{"compound": "Zn₂SiTe₄", "space_group": "I-4", "method": "r2SCAN, on the structure from HSEsol", "high-frequency dielectric constant calculated with r2SCAN": 8.89}
{"compound": "Ag₃K₂RbP₂", "space_group": "R-3m", "method": "r2SCAN+rVV10", "largest principal value of the r2SCAN BTE lattice thermal conductivity tensor at 300 K [W/mK]": 1.32}
{"compound": "(1 1 2)-oriented Cu₂TeSe₂ surface", "space_group": "C2/m", "method": "r2SCAN+rVV10", "work function [eV]": 5.0}
{"compound": "Ca6TiO8", "space_group": "Fm-3m", "method": "r2SCAN+rVV10", "formation energy from the elements [eV atom⁻¹]": -3.3}